Simulation summary

α-cristobalite SiO2(101) with 4.9 single silanols per nm², band of the rock of CH3 bonded to N (mixed with the antisymmetric N-C stretch of CH3 bonded to N; torsion of OH bonded to Si; the 2nd highest in wavenumber of 3 such; 9 modes per cell) at the reacting site after the step Hf-O-H* + Hf(NMe2)4 → Hf-O-Hf(NMe2)3* + HNMe2 (earlier: HfCl4 binds at O-H and loses Cl as HCl, then H2O replaces the grafted group's Cl with OH, releasing HCl (three times)), 1.6 nm² cell by r2SCAN+rVV10 (remark: such values missed their lab check in r2SCAN+rVV10; the product may have lower forms) → harmonic wavenumber of the lowest mode in the band 1081 1/cm, harmonic frequency ω of the band's highest-frequency mode 1175 1/cm
Si(110) surface with all other sites capped by H, band of the bend of SiH bonded to Ge and two Si (2 modes per cell) beside the reacting site before the step Si2H6(g) → Si2H5* + H* (at two bonded surface atoms (bare Si and bare Ge)), 1.3 nm² cell by r2SCAN+rVV10 → harmonic wavenumber of the lowest mode in the band 615 1/cm, harmonic frequency ω of the band's highest-frequency mode 636 1/cm
O/Ir(111) at θ = 1/4 ML, fcc hollow sites, (2×2), band of the bend of CH bonded to two C and Ru (mixed with the skeletal bend at CH bonded to two C and Ru; the 6th highest in wavenumber of 6 such; 5 modes per cell) at the reacting site after the step RuCp2 → Ru(C5H5)* + C5H5*, 1.0 nm² cell by r2SCAN+rVV10 (remark: such values missed their lab check in r2SCAN+rVV10; the product may have lower forms) → harmonic wavenumber of the lowest mode in the band 811 1/cm, harmonic frequency ω of the band's highest-frequency mode 849 1/cm